First-principles data

- ordered Hf0.5Zr0.5O2, (001)-oriented film, ~8 Å thick ({101} of the parent tetragonal lattice), outermost O replaced by Se: r2SCAN+rVV10 E_vac − E_CBM 4.9 eV
- 4H-SnS2 (space group P63mc), sheet, 3 layers: PBE+D3(BJ) ionization potential 6.7 eV; vs experiment: SnS2 (P-3m1): ionisation energy = 6.54 eV
- Na4H3F (space group P4/mmm), (1 1 0) surface, 12.0 Å thin film: HSE06@PBE calculated E_gap 4.3 eV
- TiSiC2 (space group P3m1), (11-20) surface, 6.5 Å thin film: DFT (r2SCAN) (remark: doubtful: it includes the strain energy of another functional's geometry) surface energy 2.1 J m⁻²
- ordered Sn0.5Ge0.5Se (space group P21/m), isolated sheet, 1-layer: HSE06@PBE calculated lowest direct band-gap energy E_dir 1.584 eV
- KCoO2 (space group Cmme), neutral Co vacancy, 32-atom cell: DFT (LDA) (remark: doubtful: the moment doesn't fit the electron count, so bands are partly filled on this k-mesh) cell spin magnetic moment 1.222 Bohr magnetons, maximum local spin moment 2.225 Bohr magnetons
- hexagonal-diamond germanium, neutral Ge_i, periodic cell with 48 atoms: DFT (LDA) calculated energy of the lowest unoccupied state relative to the highest occupied state 0.000 eV
- cubic SrTiO3 (space group Pm-3m), neutral O vacancy, 40-atom cell: r2SCAN+rVV10 calculated largest gap near E_F 2.409 eV, calculated energy of the lowest unoccupied state relative to the highest occupied state 0.000 eV; vs experiment: undoped SrTiO3 (cubic perovskite, Pm-3m): band gap = 3.25 eV
- ordered SnS0.5Se1.5 (space group P3m1): hybrid DFT (HSE06) calculated largest gap near E_F 1.183 eV, calculated energy of the lowest unoccupied state relative to the highest occupied state 1.183 eV
- low cristobalite (silica), (0 0 1) surface, 8.9 Å thin film: DFT-PBE nearest-neighbor distance averaged over all atoms 1.607 angstrom, separation of the film's two opposite outermost atomic planes 8.123 angstrom, min. internuclear distance 1.533 angstrom
- ZnCdMg4O6 (space group P-3m1), neutral Cd_Mg (site 2 of 2), 48-atom simulation cell, with respect to the elemental phases: DFT-PBE (remark: doubtful: it includes the strain energy of another functional's geometry) formation energy E_f 4.2 eV
- rh-indium oxide, Hg_In, on 1 of 12 sublattice sites: DFT (r2SCAN) substitutional energy 5.2 eV
- cesium bifluoride, (100)-oriented film, thickness ≈ 9 Å, indices referred to the ordered cell, Br substituted for the outermost F: hybrid DFT (HSE06) ionization potential 7.1 eV
- ordered Mg0.4Zn0.6O (space group Cm), Fe_Zn (site 2 of 3), on 1 of 9 sublattice sites: SCAN cell spin magnetic moment 4.087 Bohr magnetons, maximum local spin moment 3.590 Bohr magnetons
- AlGaInAs3 (space group Pm), neutral Al_Ga (site 1 of 2), 24-atom simulation cell, with respect to the elemental phases: MACE-MPA-0 (machine-learned potential) formation energy E_f -0.3 eV
- GeSSe, isolated sheet: HSE03 (remark: doubtful) ionization potential 6.1 eV
- Ca2Mg3Si (space group R-3m): DFT (r2SCAN) N(E) within ~0.4 eV of E_F 0.573 states/eV per atom
- Pb4SeSTe2 (space group P4/mmm): r2SCAN+rVV10+SOC (remark: doubtful: it includes the strain energy of another functional's geometry) alloy formation enthalpy from the P4/mmm parent compounds Pb2SeTe and Pb2STe 1.709 meV atom⁻¹
- TiHfSe2Te2 (space group P2/m): r2SCAN+rVV10 N(E) within ~0.2 eV of E_F 0.241 states/eV per atom
- CdI2-type magnesium bromide, isolated sheet, 1-layer: LDA (VWN) calculated lowest direct band-gap energy E_dir 4.612 eV; vs experiment: bulk MgBr2 (P-3m1): band gap = 8.2 eV
- InGa5As2P4 (space group P1): GFN1-xTB (tight binding) bulk modulus B 68 GPa
- Al5Cu3Ru2 (space group C2/m), (1 1 0) surface, 15.9 Å thin film: BLYP work function 3.9 eV
- rhombohedral molybdenum disulfide, isolated sheet, 2L: PBE+D3(BJ) cleavage energy E_cl 0.5 J m⁻²
- ordered In0.75Ga0.25Te (space group I422): DFT-PBE E_f -0.2 eV atom⁻¹
- zirconia (space group P42/nmc), (1 0 0) surface, 10.8 Å thin film: HSE06@PBE ionization potential 7.0 eV
- aluminum nitride, neutral Al_i, periodic cell with 48 atoms: DFT-PBE cell spin magnetic moment 1 Bohr magnetons, maximum local spin moment 0.035 Bohr magnetons
- MgZn2S2Se (space group I-4m2), (100) surface, 8.0 Å film: PBE+D3(BJ) calculated lowest direct band-gap energy E_dir 2.308 eV
- Al2Ga4N5P (space group P3m1), neutral v_Al (next to 1 N), 36-atom simulation cell, with respect to the elemental phases: DFT-PBE (remark: doubtful: it includes the strain energy of another functional's geometry) formation energy E_f 0.0 eV
- geikielite (magnesium titanate), (0001) surface, 9.2 Å thin film: DFT (LDA) (remark: doubtful: it includes the strain energy of another functional's geometry) surface energy 1.3 J m⁻²
- β-TaNO (space group P21/c), (0 0 1) surface, 7.7 Å thin film: vdW-DF-C09 (remark: doubtful: it includes the strain energy of another functional's geometry) surface energy 2.2 J m⁻²
- Al2InP2As (space group P3m1), (11-20) surface, 4.0 Å thin film: DFT-PBEsol ionization potential 5.7 eV
- ordered MgCl1.5Br0.5 (space group P3m1), neutral v_Cl (site 3 of 3), periodic cell with 24 atoms: PBE+D3 (remark: doubtful) cell spin magnetic moment 0.125 Bohr magnetons, maximum local spin moment 0.044 Bohr magnetons